{"compound": "orthorhombic NiTeSe", "space_group": "Pmn2₁, #31", "system": "on the lattice of PdTeSe", "method": "SG4", "density of states within about 0.2 eV of the Fermi energy [states/eV per atom]": 0.595}
{"compound": "Cs2SnBrCl3I2", "space_group": "Fmm2", "method": "AM05", "calculated electronic band gap [eV]": 1.1}
{"compound": "trigonal Cd₄Zn₂STe₅", "space_group": "P3m1, #156", "method": "r2SCAN+D3(BJ)-ATM", "electron effective mass m* [m0]": 0.14}
{"compound": "cinnabar-type cadmium(II) telluride", "system": "-1.2% biaxial strain in the (10-10) plane", "method": "r2SCAN", "energy difference ΔE with respect to the unstrained lattice [meV/atom]": 2.371, "average in-plane stress (σ_xx + σ_yy)/2 (tensile > 0) [GPa]": -0.921}